Computed values

At the AK13 level, In5Ga2As7 (I-4m2) shows an average electron effective mass of 0.05 m0.
At the HISS level, WIrTiAl (F-43m) shows a magnetic moment of 0.51 μB/atom.
At the r2SCAN+rVV10+SOC level, Sn5ZnS3Se3 (R3) shows a formation enthalpy of -0.30 eV atom⁻¹.
According to PBEsol, InB3N4 (P-4m2) has a calculated smallest direct gap of 1.502 eV.